First-principles data

Within r2SCAN on HSE06 geometries, Si on Hf's site next to Ta on Hf's site in HfZrO4 in Pc (polar orthorhombic phase, Hf and Zr in alternate (001) planes, charge 0, spin 1/2, about C1 symmetry, nucleus: O with 2 Zr at 2.08 to 2.13 Å and 1 Ta at 2.14 Å, 2.14 Å from the atom with the most spin) (remark: this charge is never the stable one) is found to have a quadrupole coupling eQVzz/h of ¹⁷O of 0.96 MHz and a net spin on the atom (in its Voronoi cell) of 0.040 electrons.